Computed values

Within PBEsol, Ra2AsI (R-3m) (-1% uniaxial strain along [11-20]) (remark: without LO-TO splitting) is found to have a highest zone-center phonon frequency of 129 cm-1.

hexagonal magnesium diboride (+1.5% shear, axes [1-100] and [11-20]) was studied in CHGNet 0.3.0 (machine-learned potential) (remark: without LO-TO splitting), where its highest zone-center phonon frequency equals 528 cm-1.

Within r2SCAN, Au5MgAs (#123) (remark: without LO-TO splitting) is found to have a highest zone-center phonon frequency of 219 cm-1.

In2CuAuO4 (#187) (at 4 gigapascals) was studied in PET-OMat-S (machine-learned potential) (remark: without LO-TO splitting), where its highest zone-center phonon frequency equals 688 cm-1.

CoCaLiH6 (#216) (biaxial ε∥ = +2%, (110) plane) was studied in r2SCAN (remark: without LO-TO splitting), where its highest zone-center phonon frequency equals 1896 cm-1.

CsSiSe3 (#2) was studied in PBEsol (remark: without LO-TO splitting), where its highest zone-center phonon frequency equals 458 cm-1.

In3Ni3Rh3ScY2 (#44) (biaxial ε∥ = +0.5%, (010) plane) was studied in r2SCAN (remark: without LO-TO splitting), where its highest zone-center phonon frequency equals 232 cm-1.

Within PBEsol, Sc2O (#186) (remark: without LO-TO splitting) is found to have a highest zone-center phonon frequency of 430 cm-1.

Zr2BiSb (R3m) was studied in PET-MAD-S 1.6 (machine-learned potential) (remark: without LO-TO splitting), where its highest zone-center phonon frequency equals 205 cm-1.

GaLuZnSe2STe (#1) was studied in PET-MAD-S 1.6 (machine-learned potential) (remark: without LO-TO splitting), where its highest zone-center phonon frequency equals 324 cm-1.

Within r2SCAN+D3(BJ), NaHClBr (#8) (biaxial ε∥ = -0.75%, (100) plane) (remark: without LO-TO splitting) is found to have a highest zone-center phonon frequency of 1258 cm-1.

AlZn2LiO4 (#121) was studied in MACE-MPA-0 (machine-learned potential) (remark: without LO-TO splitting), where its highest zone-center phonon frequency equals 664 cm-1.

Within PBEsol, Cd2Sc3InO8 (R-3m) (-3.6% biaxial strain in the (0001) plane) (remark: without LO-TO splitting) is found to have a highest zone-center phonon frequency of 647 cm-1.

Within PBEsol, LuRbO2 (#194) (remark: without LO-TO splitting) is found to have a highest zone-center phonon frequency of 488 cm-1.

Ni2AlGa (P4/mmm) was studied in PBEsol (remark: without LO-TO splitting), where its highest zone-center phonon frequency equals 326 cm-1.

Within PET-OMat-S (machine-learned potential), MoSiB4 (#71) (remark: without LO-TO splitting) is found to have a highest zone-center phonon frequency of 945 cm-1.